Computed values

Crystal & Case & Functional & Remark & Ground-state intrinsic atomic orbital charge q$_{IAO}$ of Si [e] \\
\hline
structural model 2 of SiO$_2$ on (111)-oriented Si & Si atom (bonded to 3 O at 1.59 to 1.89 Å and 1 Si at 2.35 Å; 3.3 Å from the defect's centre; 0.6 Å into the amorphous SiO2 from the interface) at a Si dangling bond (backed by three O) (charge +1; 1.0 Å into the amorphous SiO2 from the interface) in a stack & HSE06 & one small model of the interface & 1.40 \\
model 2 of the amorphous SiO$_2$/amorphous InGaZnO$_4$ heterostructure & Si atom (bonded to 4 O at 1.59 to 1.68 Å; 2.3 Å from the defect's centre; 2.5 Å into the amorphous SiO2 from the interface) at interstitial H (charge +1; 2.8 Å into the amorphous SiO2 from the interface) in a stack & HSE06 & one small model of the interface & 1.82 \\
GaN(1$\bar{1}$00) with an overlayer of SiO$_2$ & Si atom (bonded to 3 O at 1.61 to 1.63 Å and 1 Si at 2.41 Å; 1.2 Å from the defect's centre; 4.6 Å into the amorphous SiO2 from the interface) at an O vacancy (charge 0; 4.3 Å into the amorphous SiO2 from the interface) in a stack & HSE06 & one small model of the interface & 1.38 \\
Si4O5N2 on Si(001) & Si atom (bonded to 1 P at 2.26 Å and 3 Si at 2.36 to 2.39 Å; bonded to the added P; 2.1 Å into the Si from the interface) at a Si dangling bond (backed by three Si, a centre of the Pb family) with P in place of the Si (charge 0; 0.9 Å into the Si from the interface) in a stack & HSE06 & one small model of the interface & 0.05 \\